Simulation summary

## Zn3STe2 [Cm], +1.5% biaxial strain in the (010) plane
DFT-PBE results
energy relative to the unstrained cell: 3.091 meV/atom
mean in-plane stress, positive in tension: 1.451 GPa

## NbW2C3 [P-6m2], P3m1 order with 33% unlike pairs
DFT-PBEsol results
remark: doubtful
density of states within about 0.4 eV of the Fermi level: 0.297 states/eV per atom

## CoNi3Cu8 [Pm-3m], -3.6% biaxial strain in the (110) plane
DFT-PBE results
density: 7.603 g/cm³
mean distance to the nearest neighbour: 2.337 Å
shortest distance from Co to its first shell of neighbours: 2.346 Å
longest distance from Co to its first shell of neighbours: 2.403 Å
strain normal to the (110) plane: 4.764 %

## cubic perovskite KFeF3
DFT-r2SCAN results
remark: not the ground state
largest spin moment on one atom: 3.669 μB
expt.: ordered moment = 4.4 μB (perovskite, for Fe, neutron diffraction)